Calculated properties

DFT (PBEsol) run on hessite (Ag2Te) finished: smallest interatomic separation = 2.816 Å
DFT (r2SCAN) run on NbTaC2 (No. 12) finished: smallest interatomic separation = 2.223 Å
DFT (PBEsol) run on B3AlP2As2 (Cm) finished: smallest interatomic separation = 1.975 Å
DFT (PBEsol) run on M'-TaYO4 finished: smallest interatomic separation = 1.876 Å